{"compound": "TiRhCoNi", "space_group": "Pmmm", "method": "LDA", "remark": "doubtful: it includes the strain energy of another functional's geometry", "energy of mixing from TiRhCo2 and TiRhNi2 in the P4/mmm structure [meV/atom]": 33.60}